Simulation summary

MnFePtNi (#47) (P = 1.5 GPa) was studied in GGA-PBEsol, where its longest Pt bond length in the first coordination shell equals 2.596 Å and its volumetric change equals -0.707 %.

NbPt2S4Se2 (C2/m) (at 6 GPa) was studied in r2SCAN+D3(BJ), where its longest Pt bond length in the first coordination shell equals 2.525 Å and its volumetric change equals -10.19 %.

PtCuAl (#74) (P = 10 GPa) was studied in r2SCAN meta-GGA, where its longest Pt bond length in the first coordination shell equals 3.003 Å and its volumetric change equals -4.832 %.

Within r2SCAN meta-GGA, Zr8Pt4Zn3Hg (#71) (under biaxial strain of +3% in the (001) plane) is found to have a longest Pt bond length in the first coordination shell of 3.287 Å and a strain along the (001) plane normal of -3.193 %.